Relaxed structures from a DFT study of these cases:
- an N vacancy with added H near the interface of pseudomorphic Al0.25Ga0.75N on GaN(0001)
- an N vacancy near the interface of pseudomorphic Al0.25Ga0.75N on GaN(0001)

They can include metastable forms and reference structures, such as a clean host or a free molecule. Learned potentials proposed many of the starting structures, and made any amorphous part.

A periodic cell (Al20Ga140HN159, charge +2), relaxed in r2SCAN:
320
Lattice="12.7344 0 0 0 11.0283 0 0 0 25.7721" pbc="T T T"
N 3.18 1.834 0.656
N 6.377 1.834 0.689
N 12.719 1.831 0.693
N 9.541 1.851 0.689
N 1.585 4.586 0.703
N 4.777 4.589 0.704
N 7.954 4.601 0.71
N 11.139 4.597 0.71
N 3.183 7.349 0.706
N 0.001 7.351 0.663
N 6.366 7.357 0.661
N 9.548 7.359 0.706
N 1.594 10.104 0.71
N 4.772 10.107 0.704
N 7.962 10.123 0.698
N 11.148 10.1 0.737
Ga 4.767 0.916 1.342
Ga 3.183 3.668 1.345
Ga 1.589 6.432 1.347
Ga 4.779 6.434 1.344
Ga 6.356 9.182 1.347
Ga 1.608 0.908 1.355
Ga 7.95 0.922 1.368
Ga 11.135 0.911 1.362
Ga 6.365 3.681 1.355
Ga 9.542 3.705 1.376
Ga 12.729 3.689 1.367
Ga 7.947 6.445 1.352
Ga 11.148 6.445 1.352
Ga 0.019 9.17 1.371
Ga 3.187 9.182 1.359
Ga 9.545 9.184 1.372
N 1.59 0.921 3.291
N 4.775 0.922 3.285
N 7.96 0.921 3.298
N 11.139 0.921 3.292
N 3.182 3.673 3.289
N 6.367 3.673 3.294
N 9.549 3.678 3.305
N 12.731 3.673 3.299
N 1.589 6.432 3.292
N 4.777 6.434 3.29
N 7.956 6.436 3.294
N 11.143 6.436 3.294
N 0.002 9.187 3.305
N 3.184 9.19 3.299
N 6.369 9.191 3.289
N 9.547 9.192 3.303
Ga 0.001 1.838 3.949
Ga 3.185 1.84 3.944
Ga 6.363 1.839 3.947
Ga 1.594 4.595 3.943
Ga 4.773 4.596 3.94
Ga 7.953 4.599 3.949
Ga 3.184 7.35 3.942
Ga 6.365 7.353 3.946
Ga 9.549 7.35 3.948
Ga 1.595 10.108 3.949
Ga 4.776 10.111 3.941
Ga 11.143 10.107 3.949
Ga 9.549 1.84 3.954
Ga 11.143 4.6 3.951
Ga 0.002 7.348 3.953
Ga 7.955 10.109 3.951
N -0.001 1.838 5.89
N 3.183 1.838 5.887
N 6.367 1.838 5.889
N 9.551 1.839 5.893
N 1.591 4.594 5.888
N 4.775 4.595 5.886
N 7.957 4.596 5.891
N 11.143 4.596 5.892
N 0 7.352 5.894
N 3.183 7.352 5.888
N 6.367 7.354 5.889
N 9.55 7.353 5.891
N 1.592 10.111 5.891
N 4.776 10.11 5.886
N 7.958 10.11 5.892
N 11.142 10.11 5.891
Ga 1.592 0.919 6.536
Ga 4.775 0.919 6.535
Ga 7.957 0.92 6.538
Ga 11.143 0.919 6.539
Ga 0 3.677 6.537
Ga 3.184 3.676 6.533
Ga 6.365 3.677 6.536
Ga 9.55 3.678 6.537
Ga 1.593 6.432 6.535
Ga 4.774 6.433 6.533
Ga 7.957 6.435 6.536
Ga 11.142 6.434 6.539
Ga 0 9.191 6.536
Ga 3.184 9.19 6.534
Ga 6.365 9.191 6.536
Ga 9.55 9.191 6.538
N 1.591 0.92 8.483
N 4.775 0.919 8.482
N 7.958 0.92 8.484
N 11.142 0.92 8.485
N -0.001 3.676 8.486
N 3.183 3.677 8.481
N 6.367 3.677 8.485
N 9.55 3.677 8.484
N 1.592 6.433 8.483
N 4.775 6.433 8.481
N 7.959 6.434 8.483
N 11.142 6.434 8.485
N -0.001 9.191 8.483
N 3.184 9.191 8.484
N 6.367 9.191 8.483
N 9.55 9.191 8.487
Ga 0 1.837 9.125
Ga 3.184 1.839 9.121
Ga 6.366 1.838 9.125
Ga 9.55 1.839 9.123
Ga 1.593 4.596 9.124
Ga 4.774 4.597 9.123
Ga 7.959 4.597 9.124
Ga 11.141 4.596 9.125
Ga 0 7.353 9.122
Ga 3.184 7.351 9.123
Ga 6.366 7.353 9.121
Ga 9.55 7.352 9.125
Ga 1.591 10.111 9.124
Ga 4.776 10.111 9.124
Ga 7.957 10.111 9.125
Ga 11.144 10.111 9.126
N 0 1.836 11.078
N 3.184 1.839 11.072
N 6.367 1.836 11.078
N 9.551 1.839 11.074
N 1.594 4.597 11.077
N 4.773 4.597 11.076
N 7.961 4.597 11.078
N 11.14 4.597 11.078
N 0 7.353 11.072
N 3.184 7.35 11.076
N 6.367 7.353 11.072
N 9.55 7.351 11.078
N 1.589 10.112 11.077
N 4.778 10.112 11.077
N 7.957 10.112 11.078
N 11.145 10.112 11.079
Ga 1.593 0.921 11.714
Ga 4.774 0.921 11.713
Ga 7.96 0.921 11.715
Ga 11.141 0.921 11.715
Ga 0 3.677 11.703
Ga 3.184 3.675 11.713
Ga 6.367 3.677 11.702
Ga 9.55 3.675 11.715
Ga 1.59 6.435 11.713
Ga 4.777 6.435 11.713
Ga 7.957 6.435 11.714
Ga 11.144 6.435 11.713
Ga 0 9.189 11.714
Ga 3.184 9.191 11.702
Ga 6.367 9.189 11.713
Ga 9.551 9.191 11.704
N 1.623 0.938 13.676
N 4.745 0.938 13.675
N 7.99 0.938 13.678
N 11.111 0.938 13.678
N 3.184 3.642 13.674
N 9.55 3.641 13.677
N 0 3.677 13.653
N 6.367 3.677 13.652
N 1.561 6.452 13.674
N 4.806 6.452 13.674
N 7.928 6.452 13.676
N 11.173 6.452 13.675
N -0.001 9.156 13.676
N 3.184 9.191 13.651
N 6.367 9.155 13.676
N 9.551 9.192 13.654
Ga 0 1.839 14.285
Al 3.184 1.84 14.271
Ga 6.367 1.84 14.283
Al 9.551 1.839 14.274
Ga 1.593 4.596 14.282
Ga 4.775 4.596 14.283
Ga 7.958 4.596 14.284
Ga 11.143 4.597 14.283
Al 0.001 7.353 14.271
Ga 3.184 7.353 14.283
Al 6.367 7.353 14.272
Ga 9.551 7.353 14.283
Ga 1.593 10.11 14.282
Ga 4.775 10.11 14.283
Ga 7.959 10.11 14.284
Ga 11.143 10.11 14.285
N 3.185 1.84 16.17
N 9.551 1.84 16.177
N 6.367 1.875 16.248
N 1.562 4.579 16.245
N 4.807 4.579 16.246
N 7.928 4.579 16.248
N 11.173 4.579 16.247
N 0.001 7.352 16.17
N 3.184 7.388 16.245
N 6.367 7.353 16.172
N 9.551 7.389 16.247
N 1.624 10.092 16.245
N 4.745 10.092 16.247
N 7.989 10.092 16.249
N 0 1.875 16.251
N 11.112 10.093 16.252
Ga 1.601 0.922 16.833
Ga 4.769 0.922 16.835
Ga 7.963 0.923 16.833
Ga 11.137 0.924 16.839
Al 0.001 3.681 16.832
Ga 3.184 3.672 16.837
Al 6.366 3.679 16.835
Ga 9.55 3.674 16.836
Ga 1.588 6.438 16.837
Ga 4.781 6.437 16.838
Ga 7.953 6.438 16.837
Ga 11.149 6.439 16.837
Ga 0.003 9.183 16.834
Al 3.184 9.19 16.834
Ga 6.366 9.183 16.837
Al 9.55 9.19 16.834
N 0.001 3.683 18.733
N 6.367 3.677 18.737
N 3.185 9.19 18.733
N 9.548 9.19 18.738
N 1.63 0.937 18.802
N 4.743 0.938 18.805
N 7.988 0.938 18.809
N 11.108 0.942 18.821
N 3.184 3.639 18.804
N 9.55 3.642 18.808
N 1.56 6.454 18.803
N 4.809 6.453 18.804
N 7.926 6.454 18.805
N 11.176 6.455 18.805
N 0.003 9.151 18.802
N 6.368 9.153 18.808
Al 3.187 1.841 19.393
Ga 6.361 1.847 19.38
Al 9.54 1.846 19.38
Ga 0.015 1.854 19.368
Ga 1.591 4.597 19.394
Ga 4.779 4.595 19.396
Ga 7.951 4.598 19.393
Ga 11.149 4.597 19.392
Al 0.003 7.351 19.395
Ga 3.185 7.358 19.395
Al 6.366 7.351 19.396
Ga 9.55 7.355 19.394
Ga 1.6 10.104 19.39
Ga 4.768 10.105 19.393
Ga 7.962 10.104 19.383
Ga 11.141 10.096 19.378
N 3.188 1.839 21.292
N 9.536 1.843 21.306
N 0.001 7.353 21.293
N 6.367 7.354 21.293
N 0.02 1.888 21.355
N 6.364 1.877 21.37
N 1.561 4.577 21.364
N 4.81 4.574 21.365
N 7.925 4.58 21.364
N 11.174 4.577 21.365
N 3.186 7.389 21.362
N 9.551 7.392 21.365
N 1.626 10.089 21.362
N 4.742 10.089 21.361
N 7.992 10.093 21.379
N 11.114 10.092 21.358
Ga 11.171 0.939 21.817
Ga 1.613 0.916 21.94
Ga 7.94 0.92 21.904
Al 0.003 3.688 21.948
Ga 4.762 0.914 21.952
Ga 3.186 3.671 21.956
Al 6.367 3.684 21.96
Ga 9.546 3.691 21.95
Ga 1.59 6.438 21.955
Ga 4.78 6.435 21.959
Ga 7.949 6.442 21.956
Ga 11.151 6.442 21.955
Ga 0.008 9.18 21.951
Al 3.185 9.184 21.959
Ga 6.355 9.176 21.954
Al 9.557 9.182 21.951
H 10.073 0.318 23.523
N 1.633 0.926 23.912
N 4.755 0.93 23.915
N 10.898 0.851 23.859
N 3.183 3.628 23.919
N 6.381 3.659 23.858
N 9.54 3.675 23.919
N 12.717 3.67 23.854
N 1.56 6.446 23.918
N 4.814 6.445 23.921
N 7.918 6.463 23.919
N 11.176 6.467 23.921
N 0.018 9.138 23.92
N 3.187 9.185 23.857
N 6.364 9.153 23.917
N 9.551 9.213 23.862
Al 3.208 1.839 24.538
Ga 6.367 1.832 24.52
Ga 1.607 4.606 24.531
Ga 4.776 4.588 24.532
Ga 7.934 4.62 24.54
Ga 11.151 4.626 24.542
Al 0.014 7.337 24.542
Ga 3.189 7.35 24.531
Al 6.36 7.347 24.541
Ga 9.538 7.345 24.535
Ga 1.611 10.089 24.54
Ga 4.765 10.099 24.534
Ga 7.937 10.076 24.542
Ga 0.159 1.923 24.576
Al 9.577 1.986 24.634
Ga 11.184 9.982 24.61

A periodic cell (Al20Ga140HN159, charge +2), relaxed in r2SCAN:
320
Lattice="12.7344 0 0 0 11.0283 0 0 0 25.7721" pbc="T T T"
N 9.535 1.827 0.649
N 3.185 1.846 0.66
N 6.374 1.84 0.696
N 12.727 1.848 0.712
N 1.596 4.6 0.707
N 4.786 4.599 0.702
N 7.968 4.601 0.699
N 11.168 4.622 0.745
N 0.005 7.364 0.659
N 3.189 7.36 0.705
N 6.375 7.358 0.656
N 9.553 7.367 0.712
N 1.598 10.118 0.705
N 4.775 10.112 0.703
N 7.959 10.126 0.692
N 11.144 10.114 0.704
Ga 1.601 0.926 1.348
Ga 4.761 0.918 1.346
Ga 9.547 3.672 1.331
Ga 1.596 6.447 1.35
Ga 4.785 6.444 1.343
Ga 6.362 9.187 1.341
Ga 7.951 0.92 1.37
Ga 11.141 0.918 1.353
Ga 0.034 3.664 1.396
Ga 3.195 3.674 1.351
Ga 6.371 3.686 1.358
Ga 7.955 6.448 1.351
Ga 11.148 6.492 1.392
Ga 0.009 9.201 1.352
Ga 3.184 9.194 1.357
Ga 9.553 9.206 1.357
N 1.594 0.928 3.291
N 4.776 0.927 3.287
N 7.96 0.927 3.298
N 11.14 0.927 3.291
N 0.006 3.681 3.316
N 3.188 3.681 3.292
N 6.373 3.68 3.292
N 9.559 3.679 3.272
N 1.592 6.441 3.293
N 4.781 6.44 3.288
N 7.961 6.439 3.291
N 11.146 6.448 3.314
N 0.001 9.197 3.293
N 3.185 9.197 3.297
N 6.371 9.195 3.285
N 9.549 9.2 3.295
Ga 3.185 1.845 3.946
Ga 6.364 1.844 3.947
Ga 9.553 1.846 3.947
Ga 4.779 4.603 3.941
Ga 7.965 4.6 3.938
Ga 11.144 4.602 3.947
Ga 3.188 7.358 3.941
Ga 6.368 7.358 3.943
Ga 1.595 10.117 3.943
Ga 4.778 10.115 3.94
Ga 7.957 10.114 3.947
Ga 11.143 10.115 3.945
Ga 0.003 1.838 3.951
Ga 1.602 4.606 3.951
Ga 0.01 7.364 3.957
Ga 9.546 7.364 3.952
N -0.001 1.842 5.892
N 3.184 1.843 5.888
N 6.367 1.843 5.888
N 9.551 1.845 5.888
N 1.594 4.601 5.892
N 4.777 4.6 5.885
N 7.962 4.599 5.882
N 11.142 4.6 5.888
N 0.002 7.359 5.896
N 3.185 7.357 5.886
N 6.368 7.358 5.887
N 9.55 7.359 5.892
N 1.592 10.115 5.888
N 4.777 10.115 5.885
N 7.959 10.115 5.889
N 11.142 10.115 5.888
Ga 1.593 0.923 6.535
Ga 4.775 0.923 6.534
Ga 7.958 0.925 6.534
Ga 11.142 0.924 6.536
Ga 0.001 3.681 6.535
Ga 3.186 3.681 6.534
Ga 6.368 3.682 6.533
Ga 9.551 3.682 6.536
Ga 1.595 6.439 6.537
Ga 4.776 6.438 6.532
Ga 7.958 6.437 6.533
Ga 11.142 6.439 6.535
Ga 0 9.198 6.536
Ga 3.184 9.195 6.532
Ga 6.366 9.195 6.534
Ga 9.55 9.197 6.538
N 1.59 0.923 8.482
N 4.774 0.923 8.481
N 7.957 0.923 8.481
N 11.14 0.923 8.482
N 3.183 3.68 8.481
N 6.366 3.68 8.482
N 9.549 3.68 8.482
N 12.732 3.68 8.484
N 1.591 6.437 8.483
N 4.774 6.437 8.48
N 7.957 6.436 8.48
N 11.14 6.437 8.482
N 3.182 9.194 8.482
N 6.365 9.194 8.481
N 9.549 9.195 8.486
N 12.732 9.195 8.483
Ga 3.182 1.842 9.12
Ga 6.365 1.841 9.122
Ga 9.548 1.842 9.122
Ga 12.732 1.841 9.123
Ga 1.591 4.599 9.123
Ga 4.773 4.6 9.122
Ga 7.958 4.599 9.124
Ga 11.14 4.6 9.124
Ga 3.182 7.355 9.122
Ga 6.365 7.356 9.12
Ga 9.549 7.354 9.123
Ga 12.732 7.356 9.121
Ga 1.589 10.114 9.123
Ga 4.774 10.114 9.122
Ga 7.955 10.114 9.123
Ga 11.142 10.114 9.124
N 3.18 1.841 11.07
N 6.364 1.838 11.076
N 9.547 1.841 11.072
N 12.73 1.838 11.076
N 1.59 4.599 11.075
N 4.769 4.599 11.075
N 7.958 4.599 11.076
N 11.136 4.599 11.076
N 3.18 7.352 11.075
N 6.364 7.354 11.07
N 9.547 7.352 11.076
N 12.73 7.355 11.071
N 1.586 10.113 11.075
N 4.774 10.113 11.075
N 7.953 10.113 11.076
N 11.141 10.113 11.077
Ga 1.589 0.922 11.712
Ga 4.769 0.922 11.711
Ga 7.956 0.922 11.713
Ga 11.137 0.923 11.713
Ga 3.179 3.677 11.712
Ga 6.363 3.679 11.701
Ga 9.547 3.677 11.713
Ga 12.73 3.679 11.702
Ga 1.586 6.436 11.712
Ga 4.773 6.437 11.711
Ga 7.953 6.436 11.712
Ga 11.14 6.436 11.713
Ga 3.179 9.193 11.701
Ga 6.363 9.191 11.711
Ga 9.547 9.193 11.701
Ga 12.731 9.191 11.712
N 3.177 9.191 13.649
N 1.616 0.938 13.673
N 4.738 0.938 13.673
N 7.984 0.938 13.675
N 11.106 0.938 13.676
N 3.176 3.642 13.673
N 9.545 3.641 13.676
N 6.361 3.678 13.651
N 12.728 3.678 13.651
N 1.555 6.452 13.674
N 4.8 6.452 13.672
N 7.922 6.452 13.674
N 11.168 6.452 13.674
N 6.361 9.156 13.673
N 9.545 9.191 13.65
N 12.729 9.155 13.674
Al 3.176 1.84 14.27
Ga 6.36 1.839 14.28
Al 9.545 1.839 14.272
Ga 12.729 1.84 14.282
Ga 1.585 4.596 14.283
Ga 4.768 4.597 14.281
Ga 7.952 4.596 14.282
Ga 11.137 4.596 14.284
Ga 3.177 7.354 14.281
Al 6.36 7.353 14.269
Ga 9.546 7.353 14.281
Al 12.729 7.353 14.271
Ga 1.586 10.111 14.282
Ga 4.768 10.11 14.28
Ga 7.953 10.109 14.28
Ga 11.137 10.109 14.281
N 3.175 1.839 16.17
N 9.543 1.837 16.174
N 6.357 1.873 16.244
N 12.727 1.876 16.246
N 1.552 4.577 16.246
N 4.796 4.578 16.243
N 7.92 4.577 16.248
N 11.165 4.577 16.249
N 3.176 7.388 16.244
N 6.359 7.352 16.167
N 9.545 7.387 16.245
N 12.727 7.352 16.171
N 1.615 10.093 16.245
N 4.736 10.091 16.244
N 7.982 10.089 16.245
N 11.105 10.09 16.245
Ga 1.589 0.923 16.837
Ga 4.758 0.921 16.833
Ga 7.953 0.919 16.826
Ga 11.134 0.92 16.831
Ga 3.174 3.67 16.837
Al 6.355 3.676 16.828
Ga 9.543 3.67 16.835
Al 12.726 3.677 16.837
Ga 1.579 6.436 16.837
Ga 4.772 6.437 16.835
Ga 7.945 6.44 16.831
Ga 11.142 6.437 16.838
Al 3.175 9.19 16.833
Ga 6.356 9.181 16.831
Al 9.545 9.188 16.831
Ga 12.729 9.183 16.836
N 6.35 3.672 18.729
N 12.722 3.677 18.741
N 3.174 9.19 18.732
N 9.544 9.187 18.734
N 1.613 0.94 18.805
N 4.729 0.937 18.804
N 7.975 0.93 18.802
N 11.105 0.934 18.801
N 3.171 3.638 18.804
N 9.538 3.633 18.813
N 1.552 6.452 18.804
N 4.8 6.452 18.802
N 7.917 6.456 18.799
N 11.168 6.45 18.81
N 6.355 9.149 18.801
N 12.728 9.151 18.803
Al 3.171 1.839 19.394
Ga 6.349 1.843 19.372
Al 9.541 1.822 19.363
Ga 12.726 1.845 19.396
Ga 1.578 4.595 19.395
Ga 4.765 4.594 19.39
Ga 7.931 4.598 19.371
Ga 11.138 4.592 19.391
Al 6.356 7.35 19.393
Ga 3.176 7.359 19.394
Ga 9.543 7.356 19.392
Al 12.731 7.353 19.394
Ga 1.591 10.108 19.392
Ga 4.758 10.103 19.39
Ga 7.952 10.092 19.37
Ga 11.133 10.102 19.39
N 3.173 1.84 21.292
N 9.53 1.803 21.276
N 7.895 4.581 21.34
N 6.362 7.35 21.291
N 12.73 7.353 21.294
N 6.356 1.869 21.371
N 12.717 1.883 21.373
N 1.544 4.578 21.368
N 4.797 4.575 21.36
N 11.142 4.568 21.385
N 3.179 7.391 21.363
N 9.545 7.39 21.367
N 1.62 10.097 21.36
N 4.735 10.089 21.359
N 7.98 10.075 21.363
N 11.103 10.088 21.359
Ga 7.938 0.896 21.85
Ga 11.134 0.91 21.949
Ga 9.496 3.648 21.851
Ga 3.174 3.67 21.948
Al 6.349 3.679 21.95
Ga 7.946 6.439 21.95
Ga 11.144 6.443 21.941
Ga 0.001 9.191 21.947
Ga 1.587 0.927 21.957
Ga 4.745 0.912 21.951
Al 12.72 3.683 21.954
Ga 1.584 6.441 21.957
Ga 4.773 6.436 21.954
Al 3.175 9.191 21.958
Ga 6.346 9.173 21.953
Al 9.552 9.188 21.957
N 9.325 3.432 23.819
N 4.736 0.934 23.915
N 11.079 0.939 23.916
N 1.613 0.964 23.921
N 3.203 3.635 23.913
N 0.01 3.696 23.868
N 6.371 3.659 23.851
N 7.938 6.448 23.917
N 1.561 6.465 23.926
N 4.822 6.457 23.918
N 11.205 6.542 23.916
N 0.014 9.197 23.91
N 3.184 9.199 23.856
N 6.373 9.164 23.916
N 9.544 9.213 23.857
H 10.3 3.613 24.054
Al 3.174 1.846 24.54
Ga 12.722 1.846 24.547
Ga 6.306 1.853 24.542
Ga 1.664 4.609 24.534
Ga 4.78 4.604 24.53
Ga 7.913 4.612 24.544
Al 0.051 7.441 24.538
Ga 3.197 7.369 24.53
Al 6.374 7.357 24.536
Ga 9.537 7.378 24.545
Ga 1.61 10.135 24.53
Ga 4.766 10.102 24.532
Ga 7.95 10.121 24.52
Ga 11.148 10.104 24.533
Al 9.493 1.688 24.562
Ga 11.555 4.89 24.709

A periodic cell (Al20Ga140HN159, charge +2), relaxed in r2SCAN:
320
Lattice="12.7344 0 0 0 11.0283 0 0 0 25.7721" pbc="T T T"
N 3.19 1.833 0.663
N 6.38 1.827 0.7
N 9.549 1.83 0.666
N 12.732 1.836 0.709
N 1.592 4.59 0.709
N 4.783 4.588 0.705
N 7.959 4.598 0.712
N 11.142 4.59 0.707
N 0 7.35 0.665
N 3.185 7.35 0.709
N 6.369 7.36 0.662
N 9.551 7.362 0.709
N 1.595 10.107 0.709
N 4.777 10.101 0.71
N 11.139 10.102 0.715
N 7.965 10.081 0.932
Ga 3.183 3.667 1.348
Ga 1.588 6.432 1.347
Ga 4.778 6.431 1.345
Ga 11.153 6.434 1.347
Ga 0.011 9.177 1.35
Ga 1.6 0.917 1.351
Ga 4.757 0.905 1.36
Ga 7.968 0.947 1.384
Ga 11.158 0.905 1.369
Ga 0.004 3.675 1.361
Ga 6.37 3.69 1.366
Ga 9.551 3.691 1.364
Ga 7.954 6.445 1.355
Ga 6.311 9.148 1.415
Ga 3.175 9.182 1.36
Ga 9.613 9.153 1.436
N 1.595 0.916 3.296
N 4.778 0.915 3.298
N 7.963 0.919 3.309
N 11.141 0.914 3.304
N 0.001 3.672 3.302
N 3.185 3.669 3.293
N 6.369 3.668 3.3
N 9.552 3.668 3.299
N 1.591 6.431 3.294
N 4.78 6.428 3.293
N 7.958 6.431 3.3
N 11.143 6.429 3.295
N 0.001 9.185 3.297
N 3.185 9.187 3.303
N 6.357 9.178 3.337
N 9.564 9.179 3.352
Ga 0.005 1.836 3.949
Ga 3.183 1.836 3.95
Ga 1.594 4.593 3.943
Ga 4.773 4.591 3.945
Ga 11.147 4.592 3.948
Ga 0.002 7.347 3.949
Ga 3.184 7.346 3.944
Ga 1.593 10.105 3.947
Ga 6.365 1.834 3.958
Ga 9.556 1.836 3.963
Ga 7.96 4.592 3.951
Ga 6.365 7.337 3.968
Ga 9.555 7.334 3.968
Ga 4.766 10.106 3.966
Ga 7.959 10.102 3.966
Ga 11.157 10.106 3.971
N 0.001 1.833 5.894
N 3.185 1.833 5.894
N 6.367 1.833 5.899
N 9.552 1.833 5.902
N 1.593 4.591 5.89
N 4.776 4.59 5.891
N 7.96 4.589 5.894
N 11.143 4.59 5.893
N 0 7.348 5.894
N 3.185 7.347 5.892
N 6.368 7.344 5.907
N 9.551 7.343 5.908
N 1.592 10.105 5.893
N 4.774 10.107 5.905
N 7.959 10.106 5.905
N 11.147 10.107 5.909
Ga 1.593 0.914 6.538
Ga 4.774 0.916 6.545
Ga 7.959 0.915 6.547
Ga 11.146 0.917 6.547
Ga 0.002 3.672 6.538
Ga 3.183 3.672 6.537
Ga 6.367 3.672 6.542
Ga 9.552 3.673 6.542
Ga 1.593 6.428 6.536
Ga 4.772 6.426 6.542
Ga 7.959 6.425 6.549
Ga 11.146 6.427 6.544
Ga 0.004 9.184 6.544
Ga 3.181 9.184 6.542
Ga 6.366 9.185 6.545
Ga 9.553 9.184 6.546
N 1.591 0.914 8.487
N 4.775 0.915 8.491
N 7.959 0.915 8.492
N 11.143 0.915 8.492
N 0 3.672 8.488
N 3.184 3.672 8.485
N 6.367 3.672 8.491
N 9.55 3.672 8.489
N 1.592 6.428 8.485
N 4.774 6.428 8.489
N 7.959 6.427 8.494
N 11.143 6.428 8.49
N 0.001 9.185 8.49
N 3.183 9.185 8.491
N 6.367 9.186 8.492
N 9.55 9.185 8.495
Ga 0.001 1.833 9.128
Ga 3.183 1.834 9.125
Ga 6.367 1.833 9.131
Ga 9.551 1.834 9.129
Ga 1.593 4.592 9.125
Ga 4.773 4.591 9.128
Ga 7.96 4.59 9.131
Ga 11.142 4.591 9.129
Ga 0.001 7.347 9.126
Ga 3.182 7.346 9.127
Ga 6.366 7.347 9.128
Ga 9.551 7.346 9.13
Ga 1.591 10.106 9.128
Ga 4.776 10.105 9.129
Ga 7.958 10.105 9.131
Ga 11.144 10.105 9.13
N -0.001 1.831 11.081
N 3.183 1.834 11.076
N 6.367 1.831 11.084
N 9.55 1.834 11.079
N 1.593 4.592 11.078
N 4.772 4.592 11.081
N 7.96 4.591 11.084
N 11.139 4.592 11.082
N -0.001 7.348 11.076
N 3.183 7.345 11.08
N 6.366 7.348 11.078
N 9.55 7.346 11.084
N 1.589 10.107 11.081
N 4.777 10.107 11.083
N 7.956 10.107 11.085
N 11.144 10.107 11.083
Ga 1.592 0.916 11.715
Ga 4.772 0.916 11.717
Ga 7.96 0.916 11.719
Ga 11.14 0.916 11.718
Ga 0 3.672 11.704
Ga 3.182 3.671 11.715
Ga 6.366 3.672 11.707
Ga 9.55 3.67 11.718
Ga 1.589 6.429 11.715
Ga 4.775 6.43 11.716
Ga 7.956 6.43 11.717
Ga 11.144 6.43 11.716
Ga -0.001 9.184 11.716
Ga 3.182 9.186 11.704
Ga 6.366 9.184 11.718
Ga 9.55 9.186 11.707
N 1.621 0.933 13.676
N 4.743 0.933 13.68
N 7.988 0.933 13.683
N 11.11 0.933 13.681
N 3.181 3.637 13.676
N 9.55 3.636 13.68
N 6.365 3.671 13.656
N 12.733 3.673 13.653
N 1.559 6.447 13.675
N 4.805 6.447 13.677
N 7.927 6.447 13.68
N 11.172 6.447 13.678
N 3.182 9.186 13.653
N 6.366 9.151 13.681
N 9.548 9.187 13.658
N 12.732 9.151 13.677
Ga 0 1.836 14.284
Al 3.18 1.836 14.271
Ga 6.365 1.835 14.286
Al 9.55 1.834 14.276
Ga 1.59 4.592 14.284
Ga 4.772 4.591 14.283
Ga 7.957 4.591 14.283
Ga 11.142 4.591 14.284
Al -0.001 7.348 14.272
Ga 3.181 7.348 14.282
Al 6.365 7.348 14.273
Ga 9.55 7.348 14.285
Ga 1.59 10.106 14.282
Ga 4.772 10.104 14.284
Ga 7.957 10.105 14.288
Ga 11.142 10.105 14.285
N 3.179 1.836 16.17
N 9.547 1.835 16.18
N -0.001 1.872 16.246
N 1.558 4.574 16.246
N 4.802 4.573 16.245
N 7.926 4.573 16.247
N 11.172 4.574 16.247
N -0.001 7.348 16.169
N 6.364 7.348 16.174
N 3.18 7.383 16.244
N 9.55 7.385 16.25
N 1.62 10.089 16.243
N 4.741 10.087 16.249
N 6.366 1.87 16.255
N 7.987 10.088 16.259
N 11.11 10.088 16.25
Ga 1.594 0.918 16.837
Ga 4.76 0.919 16.829
Ga 7.963 0.92 16.837
Ga 11.14 0.92 16.834
Al -0.001 3.674 16.836
Ga 3.179 3.667 16.838
Al 6.363 3.678 16.831
Ga 9.55 3.671 16.836
Ga 1.584 6.432 16.839
Ga 4.773 6.431 16.835
Ga 7.952 6.432 16.833
Ga 11.151 6.432 16.835
Ga 0.001 9.178 16.834
Al 3.176 9.184 16.831
Ga 6.36 9.177 16.833
Al 9.552 9.185 16.835
N 6.362 3.68 18.733
N 12.733 3.674 18.735
N 3.174 9.184 18.728
N 9.55 9.185 18.745
N 1.621 0.934 18.803
N 4.731 0.936 18.798
N 7.988 0.934 18.832
N 11.112 0.938 18.802
N 3.179 3.636 18.804
N 9.55 3.639 18.806
N 1.556 6.449 18.804
N 4.8 6.447 18.799
N 7.924 6.446 18.799
N 11.177 6.448 18.801
N 0 9.147 18.799
N 6.36 9.146 18.814
Ga 0.004 1.846 19.395
Al 3.172 1.839 19.394
Al 9.565 1.845 19.374
Ga 6.341 1.853 19.358
Ga 1.584 4.592 19.399
Ga 4.77 4.592 19.396
Ga 7.952 4.59 19.393
Ga 11.153 4.592 19.396
Al 0.001 7.349 19.398
Al 6.36 7.333 19.382
Ga 9.552 7.34 19.384
Ga 3.177 7.354 19.397
Ga 1.593 10.103 19.395
Ga 4.749 10.105 19.377
Ga 7.959 10.088 19.356
Ga 11.15 10.107 19.382
N 3.177 1.838 21.291
N 9.561 1.844 21.296
N 6.361 7.324 21.277
N 12.733 7.351 21.294
N 4.716 10.093 21.343
N 11.123 10.094 21.346
N 6.343 1.882 21.354
N 12.732 1.877 21.364
N 1.557 4.575 21.365
N 4.804 4.569 21.366
N 7.925 4.572 21.365
N 11.176 4.574 21.366
N 3.181 7.387 21.364
N 9.552 7.372 21.35
N 1.619 10.09 21.362
N 7.984 10.07 21.412
Ga 7.95 0.961 21.752
Ga 4.743 0.915 21.948
Ga 6.284 9.131 21.898
Al 9.608 9.153 21.912
Ga 1.594 0.919 21.958
Ga 11.155 0.914 21.951
Al 0.002 3.677 21.965
Ga 3.176 3.668 21.963
Al 6.362 3.687 21.956
Ga 9.554 3.688 21.954
Ga 1.583 6.434 21.964
Ga 4.767 6.425 21.963
Ga 7.953 6.433 21.96
Ga 11.156 6.433 21.962
Ga 0.008 9.178 21.964
Al 3.165 9.184 21.964
N 9.537 9.236 23.818
Ga 7.936 10.35 23.793
N 1.628 0.936 23.919
N 4.726 0.93 23.913
N 11.121 0.935 23.916
N 3.188 3.638 23.925
N 9.544 3.637 23.919
N 6.385 3.658 23.857
N 12.73 3.683 23.863
N 1.554 6.457 23.924
N 4.826 6.466 23.923
N 7.924 6.46 23.921
N 11.159 6.479 23.924
N 3.186 9.191 23.86
N 6.376 9.185 23.878
N 12.725 9.157 23.925
Al 3.163 1.845 24.543
Ga 0.033 1.853 24.536
Ga 1.59 4.602 24.534
Ga 4.768 4.611 24.534
Ga 7.956 4.607 24.544
Ga 11.163 4.628 24.535
Al 0 7.359 24.542
Ga 3.181 7.357 24.533
Al 6.384 7.377 24.538
Ga 9.528 7.389 24.534
Ga 1.594 10.104 24.534
Ga 4.767 10.098 24.537
Ga 11.136 10.104 24.541
Ga 6.239 1.888 24.568
Al 9.735 1.932 24.606
H 7.99 9.912 25.707
